Simulation summary

At the r2SCAN+U level, O12 P4 V1 [C2/c, no. 15] shows an atomic volume of 12.2 A^3/atom.
At the r2SCAN+rVV10 level, ordered AgGe0.5Si0.5Se2 [Pmn21, no. 31] shows an atomic volume of 24.5 A^3/atom.
According to r2SCAN+rVV10, P1 Sb1 Sn1 Zn1 [I212121, no. 24] has an atomic volume of 26.5 A^3/atom.
At the r2SCAN level, Al1 Ba5 O11 Pt2 [Pnma, no. 62] shows an atomic volume of 16.0 A^3/atom.